{"formula": "SrIrZn", "sg": "P-6m2", "xc": "DFT (PBEsol)", "direction-averaged ρλ [10⁻¹⁶ Ω m²]": 18.54, "ρλ perpendicular to the c-axis [10⁻¹⁶ Ω m²]": 14.50, "c-axis resistivity–mean free path product [10⁻¹⁶ Ω m²]": 41.88, "Poisson's ratio (Voigt–Reuss–Hill average)": 0.319, "polycrystalline P-wave velocity [km/s]": 3.647, "S-wave velocity of the polycrystalline material [km/s]": 1.879}
{"formula": "RuZnGa2", "sg": "P4/mmm", "xc": "r2SCAN meta-GGA", "remark": "doubtful: it relaxed to a cell whose proportions differ from the given one's by over 8%", "direction-averaged ρλ [10⁻¹⁶ Ω m²]": 8.440, "ρλ perpendicular to the c-axis [10⁻¹⁶ Ω m²]": 8.884, "c-axis resistivity–mean free path product [10⁻¹⁶ Ω m²]": 7.673, "Poisson's ratio (Voigt–Reuss–Hill average)": 0.350, "polycrystalline P-wave velocity [km/s]": 4.962, "S-wave velocity of the polycrystalline material [km/s]": 2.385}
{"formula": "HfZrMoGa", "sg": "P4mm", "xc": "DFT (PBEsol)", "direction-averaged ρλ [10⁻¹⁶ Ω m²]": 13.14, "ρλ perpendicular to the c-axis [10⁻¹⁶ Ω m²]": 11.18, "c-axis resistivity–mean free path product [10⁻¹⁶ Ω m²]": 20.21, "Poisson's ratio (Voigt–Reuss–Hill average)": 0.325, "polycrystalline P-wave velocity [km/s]": 4.644, "S-wave velocity of the polycrystalline material [km/s]": 2.366}
{"formula": "CaNi2Ga", "sg": "R-3m", "xc": "DFT (PBEsol)", "direction-averaged ρλ [10⁻¹⁶ Ω m²]": 9.321, "ρλ perpendicular to the c-axis [10⁻¹⁶ Ω m²]": 6.990, "c-axis resistivity–mean free path product [10⁻¹⁶ Ω m²]": 27.98, "Poisson's ratio (Voigt–Reuss–Hill average)": 0.306, "polycrystalline P-wave velocity [km/s]": 4.709, "S-wave velocity of the polycrystalline material [km/s]": 2.491}